DFT results

Compound	Space group	System	Theory	Remark	Overall reaction energy per atom removed [eV]
amorphous HfO2 with 6.7 F per nm²	-	reaction Hf* + 4 F* + 3 H(Me2amd)(g) → Hf vacancy + HfF(Me2amd)3(g) + 3 HF(g) (Me2amd = N,N'-dimethylacetamidinate) at a top Hf atom (originally bonded to 5 F and 1 O), 1.19 nm² cell	ωB97M-V//r2SCAN+rVV10	r2SCAN+rVV10 missed its lab check on which materials etch; one patch of a glass that a learned potential made; the surface is metastable, as it has a lower form	5.58
5-coordinate surface site on α-AlF3(01-12)	-	reaction Al* + 3 F* + 2 SiH4(g) → Al vacancy + AlH2F(g) + 2 SiH3F(g) at a top Al atom (originally bonded to 5 F), 1.92 nm² cell	r2SCAN+rVV10	this method missed its lab check on which materials etch	6.85
fluorinated β-Ga2O3(010) with 11.6×10¹⁴ F/cm²	-	reaction Ga* + 3 F* + 3 SiBr4(g) → Ga vacancy + GaBr3(g) + 3 SiFBr3(g) at a top Ga atom (originally bonded to 3 F and 2 O), 1.37 nm² cell	rev-vdW-DF2//r2SCAN+rVV10	r2SCAN+rVV10 missed its lab check on which materials etch; the surface is metastable, as it has a lower form	1.01
fluorinated alpha-Al2O3(0001), 10.2 F/nm²	-	reaction Al* + 3 F* + HNMe2(g) → Al vacancy + AlF2(NMe2)(g) + HF(g) at a top Al atom (originally bonded to 3 F and 3 O), in a rebuilt form of the surface, 1.37 nm² cell	ωB97M-V//r2SCAN+rVV10	r2SCAN+rVV10 missed its lab check on which materials etch; the starting site has a lower form; the surface has many rebuilt forms, and lower ones may exist	5.45
HfF4 (100) surface	-	reaction Hf* + 4 F* + 3 SiH4(g) → Hf vacancy + HfH3F(g) + 3 SiH3F(g) at a top Hf atom (originally bonded to 6 F), 1.52 nm² cell	r2SCAN+rVV10	this method missed its lab check on which materials etch	7.17
bulk NiCl2 crystal	R-3m	etch reaction NiCl2(s) + PMe3(g) → NiCl2(PMe3)(g)	RPBE//r2SCAN+rVV10	only r2SCAN+rVV10 has a lab check's verdict; a structure isn't fully relaxed; another spin state is close in energy	-0.49